Compound; System; Theory; Remark; Result
the reaction Si2Cl6* → SiCl2SiCl3* + Cl* on Co/Si-terminated CoSi(100) precovered with 2.6 Me-amd per nm²; 1.56 nm² cell, Me-amd: N,N'-dimethylacetamidinate; harmonic transition-state theory on RPBE//rev-vdW-DF2; "the saddle has no imaginary mode on a rigid slab; may be too fast, as any rise to the separated fragments isn't counted"; log10 of the reaction probability per collision from the gas (300 °C, if the layer doesn't block it) -25.4
surface reaction Ir(CH2CHCH2)(CO)3_ads → Ir(CH2CCH2)(CO)3_ads + H_ads on Ir(211) with 7.7 × 10¹⁴ cm⁻² of preadsorbed O; supercell area of 1.82 nm²; harmonic transition-state theory on RPBE//rev-vdW-DF2; "the barrier may be too high, as the path starts above the reactants' lowest state; may be too fast, as any rise to the separated fragments isn't counted"; log10 of the reaction probability per collision from the gas (300 °C, if the layer doesn't block it) -21.0
CH3CH2I* → C2H5* + I* over Mo(110) carrying 1.1 PhMe/nm²; supercell area of 1.75 nm²; harmonic transition-state theory on r2SCAN+rVV10//rev-vdW-DF2; "the same calculation in rev-vdW-DF2 missed its lab check on clean surfaces' barriers; any barrier to entering the layer is left out; further bonds break past the saddle"; log10 of the reaction probability per collision from the gas (300 °C, if the layer doesn't block it) 0.0
hydrogen transfer from SiH2Br2* to the Sc/Si-terminated ScSi(010) surface (c < a < b axis convention) to give SiHBr2* and H*; -; harmonic transition-state theory on r2SCAN+rVV10//rev-vdW-DF2; "the same calculation in rev-vdW-DF2 missed its lab check on barriers; it probably has a faster way to split; further bonds break past the saddle"; log10 of the reaction probability per collision from the gas (300 °C) 0.0
SiH3N(CH3)2* → SiH2N(CH3)2* + H* on tetragonal MoSi2(112), Si-terminated, 1.8 C6H6 nm⁻² precoverage; supercell area of 1.65 nm²; harmonic transition-state theory on rev-vdW-DF2; "this method missed its lab check on clean surfaces' barriers; the barrier may be too high, as the path starts above the reactants' lowest state; any barrier to entering the layer is left out; may be too fast, as any rise to the separated fragments isn't counted"; log10 of the reaction probability per collision from the gas (300 °C, if the layer doesn't block it) -3.9
surface reaction SiHCl3* → SiCl3* + H* over MnP-structured RhSi(011), Si-terminated, axes b < a < c, with a preadsorbed Rh density of 20.2 per nm²; supercell area of 1.58 nm²; harmonic transition-state theory on rev-vdW-DF2; "this method missed its lab check on clean surfaces' barriers; the path may rise further; only an estimate, as no saddle converged; may be too fast, as any rise to the separated fragments isn't counted; further bonds break past the saddle"; log10 of the reaction probability per collision from the gas (300 °C) 0.0
the reaction Ni(CH2CHCH2)2* → Ni(CH2CHCH2)(CH2CHCH)* + H* on Ni-terminated δ-Ni2Si(100) (axes b < a < c) precovered with 2.9 CH2CHCH2 per nm²; 1.05 nm² cell; harmonic transition-state theory on RPBE//rev-vdW-DF2; "the layer rearranges into a higher form than its reference, and a lower one may exist; may be too fast, as any rise to the separated fragments isn't counted"; log10 of the reaction probability per collision from the gas (300 °C, if the layer doesn't block it) -26.2
SiH3CH3(ads) → SiH2CH3(ads) + H(ads) on NbSi2(10-12) (Si termination, Cl precoverage 9.1 nm⁻²); supercell area of 1.53 nm²; harmonic transition-state theory on RPBE//rev-vdW-DF2; "the layer has a lower arrangement that the search missed; the surface itself rearranges; the layer rearranges into a higher form than its reference, and a lower one may exist; the search may have missed a lower arrangement of the layer; may include a further rebuilding of the surface; the barrier may be far too high, as the top wasn't joined to the reactant; getting through the layer probably has a higher barrier; no saddle, as the path falls straight to the products"; log10 of the reaction probability per collision from the gas (300 °C, if the layer doesn't block it) -13.6
reaction IrCl(CO)3* → IrCl(CO)2* + CO* on Si-terminated IrSi(011) (axes b < a < c) precovered with 3.8 N(CH3)2 per nm²; supercell area of 1.57 nm²; harmonic transition-state theory on RPBE//rev-vdW-DF2; "the saddle has no imaginary mode on a rigid slab; any barrier to entering the layer is left out; may be too fast, as any rise to the separated fragments isn't counted"; log10 of the reaction probability per collision from the gas (300 °C, if the layer doesn't block it) -11.6
reaction NiCp(NO)* → Ni(NO)* + (Cp)* on Ni/Si-terminated NiSi(111) precovered with 2.6 N(CH3)2 per nm²; supercell area of 1.16 nm²; harmonic transition-state theory on r2SCAN+rVV10//rev-vdW-DF2; "the same calculation in rev-vdW-DF2 missed its lab check on clean surfaces' barriers; the layer rearranges into a higher form than its reference, and a lower one may exist; the path may rise further; only an estimate, as no saddle converged; may be too fast, as any rise to the separated fragments isn't counted"; log10 of the reaction probability per collision from the gas (300 °C, if the layer doesn't block it) 0.0
the reaction RuCl2(CO)3* → RuCl2(CO)2* + CO* on Ru/Si-terminated CsCl-type RuSi(110) precovered with 5.1 Cl per nm²; 0.97 nm² cell; harmonic transition-state theory on rev-vdW-DF2; "this method missed its lab check on clean surfaces' barriers; the saddle has no imaginary mode on a rigid slab; the layer rearranges into a higher form than its reference, and a lower one may exist; may be too fast, as any rise to the separated fragments isn't counted"; log10 of the reaction probability per collision from the gas (300 °C, if the layer doesn't block it) 0.0
the reaction Zn(C2H5)2* → Zn(C2H5)* + C2H5* on Rh(111) precovered with 5.0 C2H5 per nm²; 1.01 nm² cell; harmonic transition-state theory on RPBE//rev-vdW-DF2; "the saddle has no imaginary mode on a rigid slab; getting through the layer probably has a higher barrier; the saddle is mainly another motion than the bond's breaking; may be too fast, as any rise to the separated fragments isn't counted"; log10 of the reaction probability per collision from the gas (300 °C, if the layer doesn't block it) -20.5
AlI3* → AlI2* + I* on Cl-precovered Al/Ni-terminated NiAl(110) (7.5 Cl/nm²); supercell area of 0.94 nm²; harmonic transition-state theory on RPBE//rev-vdW-DF2; "the saddle has no imaginary mode on a rigid slab; any barrier to entering the layer is left out; may be too fast, as any rise to the separated fragments isn't counted"; log10 of the reaction probability per collision from the gas (300 °C, if the layer doesn't block it) -10.8
reaction Ru(hfac)2(CO)2* → Ru(CF3C(O)CC(CF3)O)(hfac)(CO)2* + H* on Ru(0001) precovered with 5.0 O per nm²; 1.59 nm² cell, hfac: hexafluoroacetylacetonate; harmonic transition-state theory on RPBE//rev-vdW-DF2; "the barrier may be too high, as the path starts above the reactants' lowest state; any barrier to entering the layer is left out; may be too fast, as any rise to the separated fragments isn't counted"; log10 of the reaction probability per collision from the gas (300 °C, if the layer doesn't block it) -42.5
cleavage of SiHCl3* into SiHCl2* + Cl* on a NiSi2(111) slab terminated by Si and pre-covered by 7.8 CO per nm²; supercell area of 1.15 nm²; harmonic transition-state theory on optB88-vdW//rev-vdW-DF2; "the same calculation in rev-vdW-DF2 missed its lab check on clean surfaces' barriers; the layer has a lower arrangement that the search missed; the surface itself rearranges; counts from the reactant's rearranged layer; the top may be too high, as its layer is in a higher form than the reactant's; the layer is metastable; the barrier may be too low, as DFT didn't follow the whole path"; log10 of the reaction probability per collision from the gas (300 °C, if the layer doesn't block it) -18.8
reaction MoCl4* → MoCl3* + Cl* on Si-terminated Mo3Si(110) precovered with 7.4 Cl per nm²; supercell area of 1.35 nm²; harmonic transition-state theory on RPBE//rev-vdW-DF2; "the layer rearranges into a higher form than its reference, and a lower one may exist; any barrier to entering the layer is left out; may be too fast, as any rise to the separated fragments isn't counted"; log10 of the reaction probability per collision from the gas (300 °C, if the layer doesn't block it) -29.8
reaction Pt(CH2CHCH2)2* → Pt(CH2CHCH2)* + CH2CHCH2* on Si-terminated PtSi(011) (axes b < a < c) precovered with 5.7 I per nm²; supercell area of 1.58 nm²; harmonic transition-state theory on optB88-vdW//rev-vdW-DF2; "the same calculation in rev-vdW-DF2 missed its lab check on clean surfaces' barriers; the layer rearranges into a higher form than its reference, and a lower one may exist; may be too fast, as any rise to the separated fragments isn't counted"; log10 of the reaction probability per collision from the gas (300 °C, if the layer doesn't block it) -2.0
IrCl(CO)3* → IrCl(CO)2* + CO* on the (110) face of IrAl, Al/Ir-terminated, with 5.9 Cl nm⁻² preadsorbed; supercell area of 1.02 nm²; harmonic transition-state theory on rev-vdW-DF2; "this method missed its lab check on clean surfaces' barriers; the surface itself rearranges; the layer rearranges into a higher form than its reference, and a lower one may exist; may be too fast, as any rise to the separated fragments isn't counted; further bonds break past the saddle"; log10 of the reaction probability per collision from the gas (300 °C, if the layer doesn't block it) 0.0
WOCl4(ads) → WOCl3(ads) + Cl(ads) on WSi2(112) (tetragonal, Si termination, O precoverage 12.1 nm⁻²); supercell area of 1.24 nm²; harmonic transition-state theory on rev-vdW-DF2; "this method missed its lab check on clean surfaces' barriers; the barrier may be far too high, as the path may not begin at the reactant's lowest pose; the surface itself rearranges; the layer rearranges into a higher form than its reference, and a lower one may exist; may include a further rebuilding of the surface; a lower path, on which other bonds change too, may exist"; log10 of the reaction probability per collision from the gas (300 °C, if the layer doesn't block it) -8.4
the reaction RuH2(PF3)4* → RuH2(PF3)3* + PF3* on Al-terminated RuAl(100) precovered with 1.9 CH3CH(CH2)CH3 per nm²; 1.61 nm² cell; harmonic transition-state theory on rev-vdW-DF2; "this method missed its lab check on clean surfaces' barriers; any barrier to entering the layer is left out; may be too fast, as any rise to the separated fragments isn't counted; further bonds break past the saddle"; log10 of the reaction probability per collision from the gas (300 °C, if the layer doesn't block it) -1.7
the reaction Cu(hfac)(vtms)* → Cu(CF3C(O)CC(CF3)O)(vtms)* + H* on Al-terminated θ-CuAl2(001) precovered with 5.5 C2H5 per nm²; 1.83 nm² cell, hfac: hexafluoroacetylacetonate, vtms: vinyltrimethylsilane, SiC5H12; harmonic transition-state theory on RPBE//rev-vdW-DF2; "the surface itself rearranges; the layer rearranges into a higher form than its reference, and a lower one may exist; any barrier to entering the layer is left out; may be too fast, as any rise to the separated fragments isn't counted"; log10 of the reaction probability per collision from the gas (300 °C, if the layer doesn't block it) -64.5
reaction AlH3(N(CH3)3)* → AlH3* + N(CH3)3* on Al-terminated γ-TiAl(110) precovered with 3.7 CH3CH(CH3)O per nm²; supercell area of 1.37 nm²; harmonic transition-state theory on rev-vdW-DF2; "this method missed its lab check on clean surfaces' barriers; the layer rearranges into a higher form than its reference, and a lower one may exist; the search may have missed a lower arrangement of the layer; the barrier may be far too high, as the top wasn't joined to the reactant; no saddle, as the path falls straight to the products; may be too fast, as any rise to the separated fragments isn't counted"; log10 of the reaction probability per collision from the gas (300 °C, if the layer doesn't block it) -5.7
the reaction Ti(N(CH3)2)3(Cp)* → Ti(N(CH3)2)3* + (Cp)* on Si-terminated C54-TiSi2(111) precovered with 13.2 H per nm²; 1.82 nm² cell; harmonic transition-state theory on RPBE//rev-vdW-DF2; "the surface itself rearranges; counts from the reactant's rearranged layer; the top may be too high, as its layer is in a higher form than the reactant's; the search may have missed a lower arrangement of the layer; may include a further rebuilding of the surface; may be too fast, as any rise to the separated fragments isn't counted"; log10 of the reaction probability per collision from the gas (300 °C, if the layer doesn't block it) -27.7
Si2H6(ads) → SiH3SiH2(ads) + H(ads) on TaSi2(10-12) (Si termination, Cl precoverage 9.2 nm⁻²); supercell area of 1.53 nm²; harmonic transition-state theory on optB88-vdW//rev-vdW-DF2; "the same calculation in rev-vdW-DF2 missed its lab check on clean surfaces' barriers; the layer has a lower arrangement that the search missed; the surface itself rearranges; counts from the reactant's rearranged layer; the top may be too high, as its layer is in a higher form than the reactant's; may include a further rebuilding of the surface; the layer is metastable; no saddle was found on the path"; log10 of the reaction probability per collision from the gas (300 °C, if the layer doesn't block it) -17.7
reaction TiCpCl3* → Ti(cyclo[CCHCHCHCH])Cl3* + H* on Al-terminated Al3Ti(110) precovered with 17.1 H per nm²; supercell area of 1.4 nm²; harmonic transition-state theory on RPBE//rev-vdW-DF2; "the surface itself rearranges; the layer rearranges into a higher form than its reference, and a lower one may exist; the search may have missed a lower arrangement of the layer; any barrier to entering the layer is left out; may be too fast, as any rise to the separated fragments isn't counted"; log10 of the reaction probability per collision from the gas (300 °C, if the layer doesn't block it) -18.0
AlI3* → AlI2* + I* on F-precovered Al/Rh-terminated RhAl(110) (11.9 F/nm²); supercell area of 1.01 nm²; harmonic transition-state theory on rev-vdW-DF2; "this method missed its lab check on clean surfaces' barriers; the layer has a lower arrangement that the search missed; the saddle has no imaginary mode on a rigid slab; the surface itself rearranges; counts from the reactant's rearranged layer; may include a further rebuilding of the surface; any barrier to entering the layer is left out; may be too fast, as any rise to the separated fragments isn't counted"; log10 of the reaction probability per collision from the gas (300 °C, if the layer doesn't block it) 0.0